We ran HISS on an O vacancy with 2 N in place of 2 O beside it near the interface of Al2O3 on cation-terminated In0.5Ga0.5As(001) (0.1 Å into the In0.5Ga0.5As from interface 1, the upper cation-terminated (001) face of In0.5Ga0.5As against Al2O3) (remark: one site in one model; the same calculation in HSE06 missed its lab check) and found that its trap energy ET − EV for the 0/-1 transition, with respect to the In0.5Ga0.5As valence band is 0.71 eV.